Calculated properties

formula	method	closest Ta separation at the diffusion saddle point (lowest-barrier hop) [Å]	transition-state height above the clean surface's topmost atom, for the lowest-barrier hop [Å]	QTAIM (Bader) charge at the saddle point of the lowest-barrier hop [e]	size of the adatom's Hirshfeld spin moment at the activated state of the easiest hop [μ_B]
one Ni atom adsorbed on the Ta(110) slab with an applied equibiaxial tensile strain of 3%	r²SCAN+rVV10	2.37	1.78	-0.64	0.00